Computed values

a substrate-free ZrO2 film with a thickness of 5 cation layers, cut parallel to the (111) plane of the polar Pca21 crystal (polar axis c, with 5 H2O taken up on each face per 46 Å² cell) was studied in r2SCAN+rVV10 (remark: this method missed its lab check; includes the effect of the field from its faces' net charge), where its E_ads per H2O on the clean slab (negative if exothermic) equals -1.157 eV.
Within PBEsol on r2SCAN+rVV10 geometries, a free-standing (011) film of 8 cation layers cut from polar orthorhombic (Pca21) HfO2 (polar axis c, with 2 H2O taken up on each face and 1 × (H⁺ taken off on the positive face and H⁺ added on the negative face) per 37 Å² cell) (remark: not checked against measurements; rough, as the bare film leaves this phase) is found to have a H2O uptake energy per cell with respect to the clean slab (negative values favor uptake) of -5.247 eV.